First-principles data

am-InGaZnO$_{4}$, O atom (bonded to 2 In, 1 Ga and 1 Zn; to 1 In, 1 Ga and 1 Zn without the defect; 2.93 Å from the defect) at an O vacancy (charge 0; the missing O was bonded to 1 Ga and 2 Zn; nearest metals Ga at 1.5 Å, Zn at 1.5 Å, Zn at 2.2 Å, Ga at 3.2 Å and Ga at 3.6 Å)
functional: r²SCAN
remark: such values missed their lab check; a learned potential made the glass
C_Q(¹⁷O): 2.25 MHz
η$_{Q}$: 0.86